Formula	Space group	Functional	Result
V4MnAl	C2/m, no. 12	r2SCAN	avg. Bader charge (V) 0.20 e; avg. Bader charge (Mn) -0.92 e; avg. Bader charge (Al) 0.11 e
Na2BaNpF8	I-4m2, no. 119	r²SCAN+U	per-atom electron population of the occupied F(2p) states 5.6; band center ε_2p − E_VBM of occupied F states -3.09 eV
Sr2Co2As2N	C2/m, no. 12	r2SCAN	g(E_F) 0.39 per eV per atom
BaNi2V2O8	R-3, no. 148	HSE06	calculated electronic band gap 4.20 eV